Computed values

r2SCAN+rVV10 predicts that BaAg$_2$GeSeS$_3$ (space group P1, no. 1) has a valence-band hole effective mass at an angle of 22° to the reciprocal axis c* of 0.36 mₑ, a hole mass along an axis tilted 23° from [1$\bar{1}$0] of 0.41 mₑ and a hole mass along an axis tilted 12° from [110] of 0.74 mₑ. r²SCAN gives Cu$_{15}$Nb$_2$V$_3$Se$_{20}$ (space group P$\bar{4}$2m, no. 111) a volume of 22.1 Å³ per atom. r2SCAN + SOC gives Ra2PoO (space group P4/nmm) a valence-band spin-splitting energy of 0.00 meV, a valence-band linear Rashba/Dresselhaus spin-splitting coefficient of 0.00 eV Å, a conduction-band spin splitting Δ$_c$ of 0.00 meV and a SOC-induced spin-splitting parameter α (conduction band) of 0.00 eV Å. r²SCAN gives CaAu2Si (space group Cmcm) a single-crystal elastic constant C11 of 104 GPa, a single-crystal elastic constant C12 of 66.0 GPa, a single-crystal elastic constant C13 of 58.2 GPa, a single-crystal elastic constant C22 of 152 GPa, a single-crystal elastic constant C23 of 88.4 GPa and a single-crystal elastic constant C33 of 137 GPa. r²SCAN predicts that HfAuSi (space group C2/m, no. 12) has an electronic density of states at the Fermi level N(E$_F$) of 0.34 per eV per atom. r²SCAN gives TiNbRu$_2$ (space group Fm$\bar{3}$m, no. 225) an ε″ (interband, 3 eV) of 31 and an ε″ (interband, 5 eV) of 17. r²SCAN predicts that Ba3ZrNb5O12 (space group P4/nmm) has a worst-axis resistivity scaling figure of merit ρ$_0$ × λ of 677 ×10⁻¹⁶ Ω m². r²SCAN gives MoCoP (space group P-62m) (remark: metallic, and in good metals electrons carry most of the heat) a PBEsol Wiedemann-Franz electronic thermal conductivity κ$_{el}$ at room temperature of 12 W/mK, a Pugh ratio (K/G) of 1.90, a speed of longitudinal sound waves of 7.28 km s⁻¹, a speed of sound (transverse waves) of 4.05 km s⁻¹, an average acoustic velocity of 4.51 km s⁻¹, a Debye temp. of 587 K and a minimum lattice thermal conductivity κ$_{min}$ of 1.6 W/mK. r2SCAN+rVV10 predicts that C$_7$H$_6$Cl$_4$N$_2$O$_2$ (space group Cc, no. 9) has a mean atoms-in-molecules (AIM) basin volume for C of 8.4 Å^3, a mean atoms-in-molecules (AIM) basin volume for H of 4.2 Å^3, a mean atoms-in-molecules (AIM) basin volume for O of 16.6 Å^3, a mean atoms-in-molecules (AIM) basin volume for N of 15.7 Å^3 and a mean atoms-in-molecules (AIM) basin volume for Cl of 29.1 Å^3. r2SCAN+U gives Mn$_2$PaO$_6$ (space group I4/mmm, no. 139) a principal component of the electric field gradient at the manganese site of -6.97 ×10²¹ V/m², a Mn quadrupolar asymmetry parameter η$_Q$ of 0.00, a magnitude of e²qQ/h at the Mn site of 55.6 MHz and a frequency of the uppermost Mn NQR line of 16.7 MHz. r2SCAN+U gives ZnMn$_2$(PO$_4$)$_2$ (space group C2/c, no. 15) a heat of formation of -2.33 eV/atom. r²SCAN gives Zr4Fe2N (space group Fd-3m) a distance between the nearest zirconium and nitrogen atoms of 2.28 Å and a distance between the nearest zirconium and iron atoms of 2.64 Å. r²SCAN gives Mn$_2$Ni$_3$Si (space group P6$_3$/mmc, no. 194) (remark: metallic, and in good metals electrons carry most of the heat) a Pugh ratio (K/G) of 1.62, a speed of longitudinal sound waves of 6.48 km s⁻¹, a speed of sound (transverse waves) of 3.77 km s⁻¹, an average acoustic velocity of 4.18 km s⁻¹, a Debye temp. of 545 K and a minimum lattice thermal conductivity κ$_{min}$ of 1.5 W/mK. r2SCAN+rVV10 gives AmIBr (space group Pnma, no. 62) a mean atoms-in-molecules (AIM) basin volume for Am of 23.8 Å^3, a mean atoms-in-molecules (AIM) basin volume for I of 40.5 Å^3 and a mean atoms-in-molecules (AIM) basin volume for Br of 30.1 Å^3. r²SCAN predicts that Y$_6$Au$_2$Al (space group Immm, no. 71) has an ε″ (interband, 0.5 eV) of 76, an ε″ (interband, 0.75 eV) of 49, an ε″ (interband, 1 eV) of 35, an ε″ (interband, 1.25 eV) of 30, an ε″ (interband, 1.5 eV) of 22 and an ε″ (interband, 2 eV) of 15. r²SCAN gives Ca2In3Ga (space group P3m1) a single-crystal elastic constant C11 of 98.6 GPa, a single-crystal elastic constant C12 of 39.2 GPa, a single-crystal elastic constant C13 of 18.5 GPa, a single-crystal elastic constant C33 of 78.9 GPa, a single-crystal elastic constant C44 of 43.2 GPa and a single-crystal elastic constant C14 of 3.3 GPa. r²SCAN predicts that CoGaGe (space group P4/nmm, no. 129) has a real part of the dielectric function at 633 nm of 11 and an imaginary part of the dielectric function at 633 nm of 14. r²SCAN predicts that MgAuIn (space group F$\bar{4}$3m, no. 216) has a real part of the dielectric function at 633 nm of -17 and an imaginary part of the dielectric function at 633 nm of 5.4. r²SCAN gives Sr$_2$LaAg (space group P4mm, no. 99) an ω$_p$ of 1.93 eV, an rms band velocity at the Fermi level of 2.62 ×10⁵ m/s, a λ × ρ$_0$ of 38.7 ×10⁻¹⁶ Ω m², a lowest Drude plasma frequency of 1.14 eV, a largest intraband plasma frequency of 2.22 eV and a ρ$_{0λ}$ along the best axis of 30.4 ×10⁻¹⁶ Ω m². r2SCAN+rVV10 predicts that Cs$_2$Na$_2$ThSe$_4$ (space group C2/m, no. 12) has an electron m* (∥ b) of 0.50 mₑ and an electron effective mass along c of 0.69 mₑ. HSE06 predicts that K$_2$AgVCl$_6$ (space group C2/m, no. 12) has a calculated energy band gap of 2.63 eV. r²SCAN gives LiPmS$_2$ (space group R$\bar{3}$m, no. 166) a magnitude of e²qQ/h at the S site of 0.595 MHz and a frequency of the uppermost S NQR line of 0.298 MHz. r²SCAN gives antiperovskite tetracobalt nitride a reflectivity for light of wavelength 450 nm of 42 %, a reflectivity for light of wavelength 550 nm of 50 %, a reflectivity for light of wavelength 633 nm of 57 % and a reflectivity for light of wavelength 650 nm of 56 %. r²SCAN gives Mg3RhPt2 (space group P4/mmm) an ε″ (interband, 0.5 eV) of 67, an ε″ (interband, 0.75 eV) of 71, an ε″ (interband, 1 eV) of 46, an ε″ (interband, 1.25 eV) of 36, an ε″ (interband, 1.5 eV) of 29 and an ε″ (interband, 2 eV) of 14.